Calculated properties

HSE06 predicts that the tetragonal polymorph of ZrO2 (P42/nmc) with 6.25% of its cation sites taken by Lu and 6.25% by Nb (fully relaxed Zr28Lu2Nb2O64 supercell, one special quasi-random structure) (remark: not checked against measurements) has a mean optical permittivity of 4.73.
r2SCAN+rVV10 predicts that FE PbTiO3 (tetragonal, P4mm, (001) orientation) between the Co-terminated faces of two CoAl(001) electrodes shorted together (single-domain PbO-terminated slab, 17 cation layers thick, CsCl-type CoAl constrained to the slab's in-plane lattice, abrupt contacts, polarization directed away from the contact where layer numbering starts) (remark: not checked against measurements) has an out-of-plane polar cation-anion offset in cation plane 1 of 0.46 Å, an out-of-plane polar cation-anion offset in cation plane 2 of 0.26 Å, an out-of-plane polar cation-anion offset in cation plane 3 of 0.43 Å, an out-of-plane polar cation-anion offset in cation plane 4 of 0.30 Å, an out-of-plane polar cation-anion offset in cation plane 5 of 0.41 Å and an out-of-plane polar cation-anion offset in cation plane 6 of 0.31 Å.
r2SCAN on r2SCAN+rVV10 geometries gives a surface Al atom (bonded to 2 O and F, and to Cl of the adsorbate; 1.6 Å below the adsorbate-free surface's top heavy atom) beside reacted BCl3 (split into BCl2 (on O) and Cl (on Al)) on Al2O3 (amorphous, 7.2 surface F per nm²) (coverage 0.90 × 10¹⁴ cm⁻²) (remark: one small patch, and a learned potential made the glass; the surface is metastable, as it has a lower form; other products may be lower) a Bader charge of Al (ground state) of 2.47 e and a Bader charge of Al (with the core hole, counting its charge) of 2.87 e.
scalar-relativistic LDA gives an isolated Cu⁰–Y⁰ atom pair (lowest-lying state found, measured from the free-atom dissociation limit) (remark: not checked against measurements) an interaction energy (0.25 Å apart) of 11414.5 eV, an interaction energy (0.3 Å apart) of 7372.8 eV, an interaction energy (0.35 Å apart) of 4919.1 eV, an interaction energy (0.4 Å apart) of 3430.9 eV, an interaction energy (0.45 Å apart) of 2446.1 eV and an interaction energy (0.5 Å apart) of 1783.0 eV.
vdW-DF2 gives SiMe3Cl adsorbed on bare RuAl(110) (coverage 1.00 per nm², reacted: split into SiC2H6 (on Ru), CH3 (on Ru) and Cl (on Al and Ru), 1 Si-C and 1 Si-Cl bonds opened) (remark: the same calculation in r2SCAN+rVV10 missed its lab check; other products may be lower) a reactive adsorption energy from the gas (negative if exothermic) of -0.53 eV.
ωB97M-V//ωB97X-D3(BJ) gives GeFBr2 → GeBr2 + F (gas phase) (remark: not checked against measurements) a bond dissociation energy at 0 K of 3.23 eV.
r2SCAN-D4//ωB97X-D3(BJ) predicts that the gas-phase oxidative-addition reaction [Rh(acac)(CO)] + NH3 → [RhH(acac)(NH2)(CO)] (acac: acetylacetonate) (remark: the same calculation in ωB97M-V missed its lab check on activation energies) has an activation enthalpy at 298 K (from separated reactants, singlet path) of -32.4 kJ/mol.
PBEsol with a finer k-mesh on r2SCAN+rVV10 geometries gives an MFM capacitor at V = 0 (film: Pca21 Hf0.5Zr0.5O2 (001), both electrodes: W (110)) (bcc tungsten constrained to the film's in-plane cell, ordered alloy 8 cationic layers thick, one domain, sharp interfaces, 1/2 surplus nitrogen per outer-layer cation on the top-electrode side, polarization defined against cubic fluorite and pointing away from that side) (remark: not checked against measurements; includes any change in the interface's reconstruction) an energy change from the stoichiometric interface (relative to N2 at 0 K, uncorrected) of -2.14 eV per N added.
ωB97X-D3(BJ) gives gaseous SbClBr2⁻ (doublet, anion of: dibromochloroantimony) a zero-point energy of 0.054 eV.
harmonic transition-state theory on optB88-vdW//rev-vdW-DF2 gives the reaction CH2CHCHCH2O* → CH2CHCHCH2* + O* on Rh(211) (remark: the same calculation in rev-vdW-DF2 missed its lab check on barriers) a log10 of the forward rate constant in s⁻¹ (200 °C) of 5.8, a log10 of the forward rate constant in s⁻¹ (300 °C) of 7.2, a log10 of the forward rate constant in s⁻¹ (400 °C) of 8.1 and a log10 of the backward rate constant in s⁻¹ (300 °C, per site at unit coverages) of -0.7.
transition-state theory on RPBE with r2SCAN+rVV10's prefactor gives a single Mo adatom on a 1-ML pseudomorphic Rh overlayer on Ru(0001) (remark: not checked against measurements; the added element's arrangement is assumed) a rate per path of hopping in the easiest direction (25 °C) of 13000 s⁻¹, a rate per path of hopping in the easiest direction (100 °C) of 650000 s⁻¹, a rate per path of hopping in the easiest direction (250 °C) of 5.6e+07 s⁻¹ and a rate per path of hopping in the easiest direction (400 °C) of 6.6e+08 s⁻¹.
PBEsol on HSE06 geometries gives the Mg–C complex (Mg_Si–C_O) in quartz (silicon dioxide) (#154) (charge 0, spin 1, about C1 symmetry, nucleus: O with 2 Si at 1.61 to 1.62 Å, 3.09 Å from the atom with the most spin) (remark: the ground state is unsure) an isotropic ¹⁷O hyperfine coupling a of -5.68 MHz, an axial ¹⁷O hyperfine coupling b (A∥ = a + 2b) of -1.10 MHz, a quadrupole coupling eQVzz/h of ¹⁷O of -5.19 MHz and a net spin on the atom (in its Voronoi cell) of 0.019 electrons.
HSE06 on r2SCAN geometries predicts that boron arsenide (#216) ([100] tensile deformation with full transverse and shear relaxation) (remark: on a coarse k-mesh that may miss the band edges) has a band gap (at r2SCAN's highest stress) of 0.00 eV.
PBEsol ΔSCF on r2SCAN geometries predicts that a Sb dopant on an Y site (Sb_Y) in cubic yttria (#206) (charge +2, on the Y site with 6 O at 2.28 Å, atom: Y with 6 O at 2.21 to 2.43 Å, 3.5 Å from the defect) (remark: such values missed their lab check, which had only other elements) has a core-level Y 3d binding-energy shift (relative to the same site in the perfect crystal) of 0.69 eV and a core-level Y 3d binding-energy shift (relative to the mean over Y's sites in the perfect crystal) of 0.66 eV.
RPBE//r2SCAN+rVV10 gives the reaction Zn(Me2amd)* + F* → Zn vacancy + ZnF(Me2amd)(g) (Me2amd = N,N'-dimethylacetamidinate) at a top Zn atom (originally bonded to 4 F and 1 O) on fluorinated wurtzite ZnO(10-10), with 11.9 F per nm² (1.34 nm² cell) (remark: not checked against measurements; the surface is metastable, as it has a lower form) a desorption energy of the etch product of 0.95 eV.
r2SCAN gives a N interstitial (N_i) in IGZO (#10) (ordered cations, minimum-energy point on the diffusion path) (remark: a rival form or path lies close; not checked against measurements) a lowest principal value of the elastic dipole (positive if it expands the crystal) (charge +3, Fermi level at the valence band top) of 11.8 eV, a middle principal value of the elastic dipole (positive if it expands the crystal) (charge +3, Fermi level at the valence band top) of 25.2 eV and a highest principal value of the elastic dipole (positive if it expands the crystal) (charge +3, Fermi level at the valence band top) of 37.1 eV.
ωB97M-V/SMD//B3LYP-D4 predicts that the aqueous cleavage of the Zn-O bond of Zn(OH)(H2O)2-OGa(OH)2(H2O) (a cluster model of an oxide of In, Ga, Zn or Sn, such as IGZO or ITO) by F⁻ (plus 3 explicit H2O, etchant conc. 1 M, route beginning with attachment of the incoming group to the metal) (remark: this method missed its lab check; includes the metal's uptake of water; the metal may hold too few waters; forms with a further bridge, which can be much lower, were left out) has an electronic energy of the reactant complex relative to the separated reactants of -74.6 kJ/mol, an electronic energy of the first transition state relative to the separated reactants (Zn-F forms) of -62.4 kJ/mol, an electronic energy of the intermediate relative to the separated reactants (with the bond whole and a new group other than water on the metal) of -86.0 kJ/mol, an electronic energy of the second transition state relative to the separated reactants (Zn-O breaks) of -57.9 kJ/mol and an electronic energy of the product complex relative to the separated reactants of -69.2 kJ/mol.
HSE06 gives Al on Ti's site in rutile TiO2 (P42/mnm) (charge +1, spin 1, about Cs symmetry, nucleus: Al with 6 O at 1.87 to 1.95 Å, part of the defect, 1.95 Å from the atom with the most spin) (remark: the sign means little, as η is near 1) a quadrupole coupling eQVzz/h of ²⁷Al of -1.39 MHz and a field-gradient asymmetry η of 0.92.
HSE06 gives an O vacancy holding two H in amorphous In-Ga oxide (In:Ga = 3:1) (mean over sites) (remark: a learned potential made the glass; not checked against measurements) a reaction energy per H of filling the vacancy from H2 gas (negative if favourable) (charge 0 when empty and 0 when filled, Fermi level at the conduction band minimum) of 0.18 eV and a reaction energy per H of filling the vacancy from H2 gas (negative if favourable) (charge +2 when empty and 0 when filled, Fermi level at the conduction band minimum) of 0.58 eV.
r2SCAN+rVV10 gives a freestanding Hf0.5Zr0.5O2 membrane with (111) faces and 3 cation layers, derived from the polar oIII polymorph (Pca2_1) (c-axis polarization, plane-by-plane Hf/Zr alternation, 1 extra F⁻ on the + surface and as many F in place of O on the − surface per 45 Å² cell) (remark: not checked against measurements; the k-mesh can miss a band edge) an electron affinity (from the bulk band edge, polarization's positive face) of 3.13 eV and an electron affinity (from the bulk band edge, polarization's negative face) of 2.75 eV.
RPBE on rescaled rev-vdW-DF2 geometries gives Sn in place of one Co atom 1.9 Å below the ferromagnetic Co(0001) surface (remark: the same calculation in rev-vdW-DF2 missed its lab check on pure metals) a substitution energy (Sn taken from solid α-Sn, Co returned to ferromagnetic solid Co) of 1.07 eV and a segregation energy (from the like site 4.0 Å deep, negative if this site is favored) of 0.22 eV.
harmonic transition-state theory on rev-vdW-DF2 predicts that SiBr* → Br* + Si* on Mo(321) (remark: this method missed its lab check on barriers; the saddle is mainly another motion than the bond's breaking) has a log10 of the forward rate constant in s⁻¹ (200 °C) of 10.2, a log10 of the forward rate constant in s⁻¹ (300 °C) of 10.5, a log10 of the forward rate constant in s⁻¹ (400 °C) of 10.8 and a log10 of the backward rate constant in s⁻¹ (300 °C, per site at unit coverages) of -8.4.
ωB97X-D3(BJ) predicts that gaseous AlCl3(thf)⁺ (doublet, cation of: trichloro(tetrahydrofuran)aluminium) has a largest Cl-Al-O angle of 111 degrees.
HISS gives an O vacancy near the interface of amorphous Al2O3 on amorphous SiO2 (4.5 Å into the amorphous SiO2 from interface 2, at a site bonded to 2 Si) (remark: one site in one model; a metastable level in HSE06; not converged with the cell's size; the same calculation in HSE06 missed its lab check) a transition level above valence band of amorphous Al2O3 (+2/+1) of 3.72 eV.
r2SCAN+rVV10 gives the reaction O-H* + Ru(C6H6)(chd) → O-Ru(C6H6)(chd·H)* (Ru(C6H6)(chd) = (benzene)(1,3-cyclohexadiene)ruthenium) on amorphous HfO2 with 6.7 OH per nm² (1.19 nm² cell) (remark: this method missed its lab check on barriers; a lower path may exist; one patch of a glass that a learned potential made) an activation barrier (from the adsorbed state) of 1.14 eV and a transition-state energy (relative to the separated reactants) of -0.10 eV.
HSE06 on r2SCAN geometries predicts that a Ga atom (neighbours O at 1.86, 1.87, 1.96 and 2.08 Å; H at 1.70 Å; nearest metal In at 3.08 Å; 1.7 Å from the defect) at an O vacancy holding two H (charge +1; as two H on metals; the missing O was bonded to 1 In, 1 Ga and 1 Zn; nearest metals Zn at 1.7 Å, Ga at 2.0 Å, In at 2.3 Å, Ga at 2.8 Å and Zn at 3.6 Å) in amorphous In-Ga-Zn oxide (In:Ga:Zn = 2:1:1) (remark: a learned potential made the glass; the structure isn't a minimum in HSE06; this method's Ga and In couplings were 30 to 70% too small in two measured radicals; the isotropic part lacks core polarization; this form is never the stable one in HSE06) has an isotropic ⁶⁹Ga hyperfine coupling of 196 MHz, a principal ⁶⁹Ga hyperfine value (smallest in size) of 171 MHz, a principal ⁶⁹Ga hyperfine value (middle in size) of 174 MHz and a principal ⁶⁹Ga hyperfine value (largest in size) of 243 MHz.
RPBE//rev-vdW-DF2 predicts that SiHCH3* dissociation to SiCH3* + H* at the (111) surface of nickel (remark: not checked against measurements) has a reaction energy (each species adsorbed separately) of -0.32 eV.
transition-state theory on rev-vdW-DF2//r2SCAN+rVV10 predicts that the reaction [C5HF6O2]* + Hf(NMe2)4 → NMe2* + [C5HF6O2]Hf(NMe2)3* (Hf(NMe2)4 = tetrakis(dimethylamido)hafnium) at a full inhibitor layer of hexafluoroacetylacetone (enol) (bound by Hhfac → C5HO2F6* + ½ H2; 2.7 per nm²) on clean Cu(111) (1.48 nm² supercell, gas pressure 10 Pa) (remark: not checked against measurements; from a constrained structure, not a true saddle; with estimated vibrations) has a log10 of the rate constant of the reaction from the adsorbed state in s⁻¹ (250 °C) of -6.9.
optB86b-vdW gives 2L PtSe2 with antiparallel AbC-AcB stacking order (εxx = εyy = +2%, atomic planes listed from the bottom, A/B/C for anions and a/b/c for cations) (remark: not checked against measurements) a valence band maximum relative to the vacuum above of -5.184 eV and a conduction band minimum relative to the vacuum above of -4.758 eV.
rev-vdW-DF2//r2SCAN+rVV10 gives W(NtBu)2(NMe2)2 adsorbed on Si(110), with one H on each top Si atom (coverage 0.60 × 10¹⁴ cm⁻², molecular state) (remark: not checked against measurements) an adsorption energy (negative if bound) of -0.64 eV.
r2SCAN predicts that In-Ta co-doped m-ZrO2 (P21/c), 3.12 cat% In and 3.12 cat% Ta (fully relaxed Zr30InTaO64 supercell, one special quasi-random structure) (remark: not checked against measurements) has a shortest edge of the pseudocubic cell of 5.149 Å, a middle edge of the pseudocubic cell of 5.220 Å and a longest edge of the pseudocubic cell of 5.329 Å.
HSE06 gives a Pb dopant on a Mg site (Pb_Mg) in magnesia a distance from the Pb atom to its nearest neighbour, O (charge +2) of 2.12 Å, a displacement of the Pb atom from the lattice site (charge +2) of 0.01 Å, a distance from the Pb atom to its nearest neighbour, O (charge +1) of 2.23 Å, a displacement of the Pb atom from the lattice site (charge +1) of 0.00 Å, a distance from the Pb atom to its nearest neighbour, O (charge 0) of 2.32 Å and a displacement of the Pb atom from the lattice site (charge 0) of 0.00 Å.